Compound & Symmetry & Case & Functional & Remark & Computed band gap [eV] & experiment \\
\hline
Ba$_2$SbNbS$_6$ & P$\bar{3}$m1 & - & HSE06 hybrid DFT & doubtful: the step to a band edge, which was taken from another method's bands, may not hold here & 0.5 & - \\
ZrSi$_4$C$_5$ & R3m & - & DFT (PBEsol) & - & 0.7 & - \\
Co$_6$TiSiGe$_5$ & P6mm & under uniaxial strain of +0.75% in the [0001] direction & DFT (PBEsol) & - & 0.0 & - \\
WSeTe & P6$_3$mc & - & HSE03 & - & 1.1 & - \\
GeAsSe & - & 2D slab, uniaxial strain of -1% in the sheet plane, transverse to the shortest primitive vector & HSE06@PBE & - & 2.6 & - \\
ZrSnS$_3$Se & P3m1 & keeping the TiSnS$_3$Se lattice & PBE+D3(BJ) & doubtful: the gap is so narrow that the bands may be crossed or inverted & 0.1 & - \\
B2 MnAu & Pm$\bar{3}$m & -3% equibiaxial strain in (111) & AM05 & - & 0.0 & unstrained MnAu (phase not stated): band gap = 0 eV (metallic, no gap) \\
AgCuF$_4$ & P2$_1$/c & - & LDA+U & - & 0.0 & - \\
Nb$_6$AlSb & Pm$\bar{3}$ & - & SCAN & - & 0.0 & - \\
BaTiO$_3$ & P6$_3$/mmc & keeping the BaCoO$_3$ lattice & DFT (PBEsol) & - & 0.9 & unstrained BaTiO3 (tetragonal perovskite): band gap = 3.2 eV (approximate value) \\
orthorhombic tridymite (SiO2) & C2221 & +1.5% uniaxial strain along [010] & GLLB-SC & - & 10.0 & unstrained SiO2 (phase not stated): band gap = 9.0 eV (300 K) \\
FeCo$_2$Cu & P4/mmm & keeping the FeCo$_2$Pd lattice & DFT (PBE) & - & 0.0 & - \\
MgZnO2 & R3m & - & GW (G0W0@PBE) & - & 3.3 & Mg0.5Zn0.5O (alloy): band gap = 4.5 eV (film) \\
MoW$_2$Se$_6$ & - & 2D slab & HSE06@PBE & - & 2.1 & - \\
Na2Bi2S3Te & Cm & +1.6% uniaxial strain along [100], other dimensions held & PBE0@PBE & - & 2.4 & - \\
In$_2$Ga$_2$PAs$_3$ & Pm & - & HSE06 hybrid DFT & - & 1.0 & - \\